Calculated properties

DFT (PBEsol) predicts that an atomically thin sheet of LiH2N has an electron affinity of 1.5 eV. DFT (PBEsol) predicts that the MgMnBi2S4Br2 (100) surface (space group C2/m) (12.5 Å thick layer) (remark: not the ground state) has an electron affinity of 3.9 eV. DFT (PBEsol) predicts that an atomically thin sheet of ordered Hf0.6Zr0.4S1.8Te0.2 (remark: doubtful) has an electron affinity of 5.1 eV. mBEEF gives the SrTe2 (100) surface (space group I4/mcm) (13.8 Å thick layer) an electron affinity of 3.7 eV. r2SCAN meta-GGA predicts that nitrogen at the oxygen position (NO) in a sheet of H2P2ZrO6 (1 of 18 replaced) (remark: doubtful) has an electron affinity of 4.8 eV. r2SCAN-L predicts that an atomically thin sheet of SnZnSe2 (space group P63mc) (1-layer) (remark: doubtful) has an electron affinity of 4.8 eV. MGGAC predicts that a (001) film of Na2TiO3 (about 8 Å thick, with Li for the outermost Na) has an electron affinity of 2.5 eV. SOGGA gives an atomically thin sheet of LaAt3 an electron affinity of 3.6 eV. HSE06 hybrid DFT gives the MgHfPt2Bi2 (110) surface (space group I-42d) (4.6 Å thick layer) an electron affinity of 3.7 eV. HSE03 predicts that the ordered Cd0.2Zn0.8O (100) surface (space group I-4) (7.3 Å thick layer) has an electron affinity of 4.6 eV. rVV10 predicts that an atomically thin sheet of AuCoF6 (space group P-1) (1-layer) has an electron affinity of 7.6 eV. HSE12 predicts that the Ga6PAs5 (100) surface (space group C2) (17.9 Å thick layer) has an electron affinity of 3.8 eV. HISS gives the ordered GaP0.6As0.4 (100) surface (space group Imm2) (3.9 Å thick layer) an electron affinity of 3.5 eV. PBEsol+U gives the CuBiO3 (001) surface (space group P21/c) (8.4 Å thick layer) an electron affinity of 4.9 eV. HSE06 hybrid DFT gives the CdZn2STe2 (100) surface (space group I-4m2) (6.3 Å thick layer) an electron affinity of 3.7 eV. rMS-RPBEl gives a sheet of ZrSnS3Se (space group Pmn21) (1 layer) (remark: doubtful) an electron affinity of 5.9 eV. DFT-LDA predicts that the RbKCaH4 (100) surface (space group I4mm) (11.0 Å thick layer) has an electron affinity of 1.2 eV. r2SCAN meta-GGA gives the ordered In0.5Al0.5Te (11-20) surface (space group R3m) (8.1 Å thick layer) an electron affinity of 4.6 eV. TPSS predicts that an atomically thin sheet of Na2PdCl6 has an electron affinity of 5.9 eV. HSEsol gives the ScAgTe2O8 (010) surface (space group Cmmm) (3.6 Å thick layer) an electron affinity of 5.2 eV. DFT-LDA predicts that the antifluorite Mg2Si (111) surface (3.7 Å thick layer) has an electron affinity of 3.1 eV. DFT-LDA gives the (100) surface of Cs2HgSnTe4 (space group I-42m) (4.5 Å film) an electron affinity of 3.7 eV. PBEsol+D3 predicts that an atomically thin sheet of CuSe2Cl (space group P21/c) (layer count 3) has an electron affinity of 4.9 eV. DFT-LDA gives the SrHfSb2 (11-20) surface (space group R-3m) (8.4 Å thick layer) an electron affinity of 3.8 eV.